Simulation summary

r²SCAN molecular dynamics predicts that one impact of a neutral 15 eV Ar atom on bare MgO(100) (incident along the normal, aimed at a point 0.1 Å from the highest Mg atom, on a line that passes 0.10 Å from Mg at the top and 0.09 Å from O 2.1 Å below the top, slab at 0 K, depths below the host's highest atom, negative above it) (remark: one trajectory, not a mean) has a depth coordinate of the projectile at time 1.3 fs of -4.04 Å, a depth coordinate of the projectile at time 8.9 fs of -3.39 Å, a depth coordinate of the projectile at time 16.5 fs of -2.74 Å, a depth coordinate of the projectile at time 24.2 fs of -2.09 Å, a depth coordinate of the projectile at time 34.6 fs of -1.37 Å and a depth coordinate of the projectile at time 75.4 fs of -1.51 Å.

r²SCAN molecular dynamics gives one impact of a neutral 25 eV Ar atom on bare amorphous Al2O3 (incident along the normal, aimed at a point 0.1 Å from the middle of the widest gap between the top atoms, on a line that passes 0.60 Å from O 1.6 Å below the top and 1.78 Å from Al 1.7 Å below the top, slab at 0 K, depths below the host's highest atom, negative above it) (remark: one trajectory, not a mean; a learned potential made the glass) a depth coordinate of the projectile at time 1.2 fs of -1.72 Å, a depth coordinate of the projectile at time 7.1 fs of -1.07 Å, a depth coordinate of the projectile at time 13.1 fs of -0.42 Å, a depth coordinate of the projectile at time 19.6 fs of 0.21 Å, a depth coordinate of the projectile at time 21.2 fs of 0.34 Å and a depth coordinate of the projectile at time 29.7 fs of 0.84 Å.

r²SCAN molecular dynamics gives one impact of a neutral 50 eV Ar atom on initially clean buckled-dimer Si(100)-p(2×2) with 10.2 Cl atoms added per nm² (normal-incidence trajectory aimed 0.1 Å off the highest atom (Cl), 0.10 Å from Cl at height 1.0 Å above the top and 1.68 Å from top-level Si, slab at 0 K, depths from the highest host atom, positive downward) (remark: one trajectory, not a mean) a depth coordinate of the projectile at time 61.7 fs of -1.73 Å, a depth coordinate of the projectile at time 102.9 fs of -1.71 Å and a depth coordinate of the projectile at time 144.9 fs of -1.75 Å.

r²SCAN molecular dynamics gives one impact of a neutral 50 eV Ar atom on bare Cu(111) surface (normal incidence, impact parameters 1.39 and 1.43 Å to two top-layer Cu atoms, slab at 0 K, depth measured from the topmost host atom, positive inward) (remark: one trajectory, not a mean) a depth coordinate of the projectile at time 29.2 fs of 0.14 Å, a depth coordinate of the projectile at time 38.8 fs of 0.82 Å, a depth coordinate of the projectile at time 70.4 fs of 0.22 Å, a depth coordinate of the projectile at time 108.5 fs of -1.05 Å, a depth coordinate of the projectile at time 126.2 fs of -1.70 Å and a depth coordinate of the projectile at time 160.7 fs of -2.99 Å.

r²SCAN molecular dynamics predicts that one impact of a neutral 25 eV Ar atom on surface-fluorinated monoclinic HfO2(-111) (F areal density 18.3 nm⁻²) (55° off-normal incidence, trajectory 1.61 Å from F sitting 1.2 Å above the top and 1.79 Å from F sitting 0.3 Å above the top, 0 K substrate, depths referenced to the uppermost host atom, positive downward, negative above it) (remark: one trajectory, not a mean) has a depth coordinate of the projectile at time 1.2 fs of -3.98 Å, a depth coordinate of the projectile at time 7.1 fs of -3.60 Å, a depth coordinate of the projectile at time 13 fs of -3.23 Å, a depth coordinate of the projectile at time 18.9 fs of -2.87 Å, a depth coordinate of the projectile at time 24.9 fs of -2.50 Å and a depth coordinate of the projectile at time 30.8 fs of -2.15 Å.

r²SCAN molecular dynamics predicts that one impact of a neutral 15 eV Ar atom on pristine GaN(10-10) (incidence angle 0°, b = 1.79 Å from the topmost N and b = 1.80 Å from Ga 0.3 Å below the top, T_slab = 0 K, depth below the uppermost host atom, negative above) (remark: one trajectory, not a mean) has a depth coordinate of the projectile at time 63.2 fs of -0.38 Å, a depth coordinate of the projectile at time 79.8 fs of -0.94 Å, a depth coordinate of the projectile at time 93.9 fs of -1.54 Å, a depth coordinate of the projectile at time 107.9 fs of -2.16 Å and a depth coordinate of the projectile at time 121.9 fs of -2.78 Å.

r²SCAN molecular dynamics gives one impact of a neutral 25 eV Ar atom on α-quartz SiO2(0001) with 9.7 geminal silanols per nm², after adding 2.8 HF per nm² (incident along the normal, on a line that passes 1.49 Å from H 2.4 Å above the top and 1.65 Å from O 1.6 Å above the top, slab at 0 K, depths below the host's highest atom, negative above it) (remark: one trajectory, not a mean) a depth coordinate of the projectile at time 1.2 fs of -4.97 Å, a depth coordinate of the projectile at time 7.1 fs of -4.32 Å, a depth coordinate of the projectile at time 13 fs of -3.67 Å, a depth coordinate of the projectile at time 18.9 fs of -3.03 Å, a depth coordinate of the projectile at time 25 fs of -2.40 Å and a depth coordinate of the projectile at time 31.5 fs of -1.79 Å.

r²SCAN molecular dynamics gives one impact of a neutral 15 eV Ar atom on F- and NH-containing amorphous Si3N4 after atomic rearrangement (polar angle 0°, aim 0.1 Å from highest Si, trajectory clearing F at 0.6 Å above the top by 0.69 Å and Si at 0.8 Å below the top by 0.10 Å, T_slab = 0 K, depth origin at the host's highest atom, positive downward) (remark: one trajectory, not a mean; a learned potential made the glass) a depth coordinate of the projectile at time 1.3 fs of -3.79 Å, a depth coordinate of the projectile at time 8.8 fs of -3.15 Å, a depth coordinate of the projectile at time 16.3 fs of -2.52 Å, a depth coordinate of the projectile at time 23.8 fs of -1.98 Å, a depth coordinate of the projectile at time 25.3 fs of -1.89 Å and a depth coordinate of the projectile at time 38.8 fs of -1.35 Å.

r²SCAN molecular dynamics predicts that one impact of a neutral 25 eV Kr atom on bare W(110) surface (normal incidence, aimed 0.1 Å from the topmost W atom, impact parameters 0.10 Å to top-layer W and 1.48 Å to W lying 2.1 Å below the top, slab temperature 0 K, depth measured from the topmost host atom (negative above it)) (remark: one trajectory, not a mean) has a depth coordinate of the projectile at time 1.3 fs of -4.40 Å, a depth coordinate of the projectile at time 9.8 fs of -3.75 Å, a depth coordinate of the projectile at time 18.4 fs of -3.10 Å, a depth coordinate of the projectile at time 27 fs of -2.45 Å, a depth coordinate of the projectile at time 36.2 fs of -1.82 Å and a depth coordinate of the projectile at time 42.6 fs of -1.55 Å.

r²SCAN molecular dynamics predicts that one impact of a neutral 25 eV Ar atom on O-covered Ru(0001) (15.9 O nm⁻², added to the bare surface) (normal incidence aimed 0.79 Å from O and 0.77 Å from Ru, the first 1.2 Å above the top and the second at the top, slab at 0 K, host's highest atom as depth zero with negative values above it) (remark: one trajectory, not a mean) has a depth coordinate of the projectile at time 1.2 fs of -4.42 Å, a depth coordinate of the projectile at time 7.1 fs of -3.77 Å, a depth coordinate of the projectile at time 13 fs of -3.13 Å, a depth coordinate of the projectile at time 20.3 fs of -2.41 Å, a depth coordinate of the projectile at time 31.1 fs of -1.76 Å and a depth coordinate of the projectile at time 34.9 fs of -1.68 Å.

r²SCAN molecular dynamics predicts that one impact of a neutral 15 eV Ar atom on Mo(110) + 0.5 ML O (3-fold hollow, 2×1) (normal incidence, aimed 0.1 Å from the highest Mo atom, on a line passing 1.77 Å from O 1.1 Å above the top and 1.78 Å from O 1.1 Å above the top, slab at 0 K, depth measured below the host's highest atom, negative above it) (remark: one trajectory, not a mean) has a depth coordinate of the projectile at time 64.5 fs of -2.38 Å, a depth coordinate of the projectile at time 77.2 fs of -2.85 Å, a depth coordinate of the projectile at time 89.8 fs of -3.34 Å, a depth coordinate of the projectile at time 115 fs of -4.31 Å and a depth coordinate of the projectile at time 127.5 fs of -4.80 Å.

r²SCAN molecular dynamics predicts that one impact of a neutral 35 eV Ar atom on bare p(2×2)-reconstructed Si0.5Ge0.5(100) surface with buckled dimers (incident along the normal, aimed at a point 0.1 Å from the highest Si atom, on a line that passes 0.10 Å from Si 0.9 Å below the top and 1.97 Å from Ge 3.1 Å below the top, slab at 0 K, at the moment of the greatest force on the projectile) (remark: the slab is thin for this impact; one trajectory, not a mean) has a depth of the impinging particle referenced to the topmost atom of the host (positive downwards) of -0.32 Å.